{"formula": "InAuAgSn", "sg": "No. 156", "case": "lattice fixed to that of InAuPdSn", "xc": "GGA-PBE", "density of states within about 0.2 eV of the Fermi energy [states/eV per atom]": 0.318, "average Fermi velocity [10⁵ m/s]": 10.79}
{"formula": "AuCu3-type ScPd3", "xc": "r²SCAN", "density of states within about 0.2 eV of the Fermi energy [states/eV per atom]": 0.538, "average Fermi velocity [10⁵ m/s]": 4.220, "direction-averaged ω_p [eV]": 4.914, "direction-averaged ρλ [10⁻¹⁶ Ω m²]": 11.78}
{"formula": "BaGe (barium monogermanide)", "sg": "No. 63", "xc": "GGA-PBEsol", "density of states within about 0.2 eV of the Fermi energy [states/eV per atom]": 0.327, "average Fermi velocity [10⁵ m/s]": 3.564, "direction-averaged ω_p [eV]": 2.061, "direction-averaged ρλ [10⁻¹⁶ Ω m²]": 50.33}
{"formula": "WHfSi", "sg": "No. 107", "xc": "revPBE", "density of states within about 0.2 eV of the Fermi energy [states/eV per atom]": 0.441, "average Fermi velocity [10⁵ m/s]": 4.129}
{"formula": "NiAs-type SnCu", "xc": "r²SCAN", "density of states within about 0.2 eV of the Fermi energy [states/eV per atom]": 0.461, "direction-averaged ω_p [eV]": 8.976, "free-carrier plasma energy in the ab plane [eV]": 9.469, "c-axis Drude plasma frequency [eV]": 7.899, "direction-averaged ρλ [10⁻¹⁶ Ω m²]": 7.333, "ρλ perpendicular to the c-axis [10⁻¹⁶ Ω m²]": 6.771}
{"formula": "YGa2", "sg": "No. 191", "xc": "LDA", "density of states within about 0.2 eV of the Fermi energy [states/eV per atom]": 0.436, "average Fermi velocity [10⁵ m/s]": 6.051}
{"formula": "AgCuIn2", "sg": "No. 25", "xc": "GGA-PBE", "density of states within about 0.2 eV of the Fermi energy [states/eV per atom]": 0.295, "average Fermi velocity [10⁵ m/s]": 9.749}
{"formula": "alpha-Sn", "sg": "Fd-3m", "case": "-1.5% biaxial strain in the (001) plane", "xc": "PBE+SOC", "density of states within about 0.2 eV of the Fermi energy [states/eV per atom]": 0.066}